Simulation summary

Task: estimate the DFT-PBE result for CaY$_{6}$Ag (space group P$\bar{6}$m2, no. 187).
Answer: density 4.570 g/cm³, mean distance to the nearest neighbour 3.477 Å, lattice constant a 7.124 Å, lattice constant c 5.633 Å and mean distance from the Ca site to its 12 nearest neighbours 3.522 Å

Task: estimate the DFT-PBEsol result for Sn2MnO4 (space group Fmmm).
Answer: density 6.807 g/cm³, mean distance to the nearest neighbour 2.052 Å, lattice constant a 5.273 Å, lattice constant b 5.281 Å, lattice constant c 12.48 Å and mean distance from the Sn site to its 9 nearest neighbours 2.615 Å

Task: estimate the DFT-r2SCAN result for KScZr$_{2}$O$_{6}$ (space group Amm2, no. 38).
Answer: density 4.269 g/cm³, mean distance to the nearest neighbour 2.090 Å, lattice constant a 8.216 Å, lattice constant b 5.712 Å, lattice constant c 6.010 Å and mean distance from the Zr site to its 6 nearest neighbours 2.098 Å

Task: estimate the DFT-PBEsol result for ScYO$_{3}$ (space group R$\bar{3}$c, no. 167).
Answer: density 4.374 g/cm³, mean distance to the nearest neighbour 2.015 Å and lattice constant a 5.699 Å
In the lab, ScYO3 (perovskite, Pnma) shows a density of 4.931 g/cm³ (from unit-cell volume).

Q: What does DFT-PBEsol give for tungsten mononitride (space group P6$_{3}$/mmc, no. 194)?
A: The density is 16.47 g/cm³, the mean distance to the nearest neighbour is 2.159 Å, the lattice constant a is 2.832 Å, the lattice constant c is 11.49 Å and the shortest distance from W to another atom is 2.141 Å.
In experiments on WN (phase not stated), the density is 15940 kg/m³, or 15.94 g/cm³.

Q: What does rev-vdW-DF2 give for WVSeTe$_{3}$ (space group P3m1, no. 156)?
A: The density is 8.029 g/cm³, the mean distance to the nearest neighbour is 2.652 Å, the lattice constant a is 3.496 Å, the lattice constant c is 13.61 Å and the mean distance from the V site to its 6 nearest neighbours is 2.610 Å.

Task: estimate the DFT-r2SCAN result for inverse spinel magnesium orthostannate (space group Imma, no. 74).
Answer: density 4.763 g/cm³, mean distance to the nearest neighbour 2.017 Å, lattice constant a 6.040 Å, lattice constant b 6.218 Å, lattice constant c 8.589 Å and mean distance from the Mg site to its first shell of neighbours 2.060 Å
In experiments on Mg2SnO4 (Fd-3m), the density is 4.74 g/cm³.

Q: What does DFT-PBE give for ZrSiGe$_{2}$ (space group P3m1, no. 156)?
A: The density is 5.239 g/cm³, the mean distance to the nearest neighbour is 2.496 Å, the lattice constant a is 3.644 Å, the lattice constant c is 14.58 Å and the mean distance from the Zr site to its 4 nearest neighbours is 2.785 Å.

Q: What does DFT-PBE give for ordered Sn$_{0.5}$Ge$_{0.5}$O$_{2}$ (space group Cmmm, no. 65)?
A: The density is 6.335 g/cm³, the mean distance to the nearest neighbour is 1.952 Å, the lattice constant a is 6.527 Å, the lattice constant b is 6.645 Å, the lattice constant c is 3.087 Å and the mean distance from the Sn site to its 6 nearest neighbours is 2.071 Å.

Task: estimate the DFT-PBE result for ordered Hg$_{0.5}$Mg$_{0.5}$Se (space group P3m1, no. 156).
Answer: density 5.514 g/cm³, mean distance to the nearest neighbour 2.635 Å, lattice constant a 4.348 Å, lattice constant c 7.040 Å and mean distance from the Mg site to its 4 nearest neighbours 2.616 Å

Q: What does DFT-PBEsol give for MgSb2 (space group Amm2)?
A: The density is 5.764 g/cm³, the mean distance to the nearest neighbour is 3.014 Å, the lattice constant a is 4.249 Å, the lattice constant b is 4.072 Å, the lattice constant c is 17.84 Å and the shortest distance from Mg to another atom is 2.948 Å.

Q: What does DFT-PBE give for HgZnO2 (space group P3m1)?
A: The density is 8.275 g/cm³, the mean distance to the nearest neighbour is 2.071 Å, the lattice constant a is 3.397 Å, the lattice constant c is 17.95 Å and the mean distance from the O site to its 4 nearest neighbours is 2.152 Å.

Task: estimate the DFT-PBEsol result for spinel calcium chromite (AFM, alternating (001) planes).
Answer: density 4.537 g/cm³ and mean distance to the nearest neighbour 2.008 Å
As measured, CaCr2O4 (β, Pnma) has a density of 4.87 g/cm³.

Task: estimate the DFT-PBEsol result for YVAl$_{6}$ (space group Cmmm, no. 65) (Amm2 ordering, 80% unlike pairs).
Answer: density 3.770 g/cm³, mean distance to the nearest neighbour 2.731 Å, lattice constant a 5.606 Å, lattice constant b 16.82 Å and lattice constant c 5.637 Å

Q: What does DFT-PBE give for Ga$_{2}$InB$_{3}$N$_{6}$ (space group P3m1, no. 156)?
A: The density is 5.462 g/cm³, the mean distance to the nearest neighbour is 1.705 Å, the lattice constant a is 2.955 Å, the lattice constant c is 14.90 Å and the mean distance from the In site to its 3 nearest neighbours is 2.041 Å.

Task: estimate the DFT-PBE result for NaYVO4 (space group I4mm).
Answer: density 4.566 g/cm³, mean distance to the nearest neighbour 1.994 Å, lattice constant a 3.746 Å, lattice constant c 11.76 Å and mean distance from the Y site to its first shell of neighbours 2.195 Å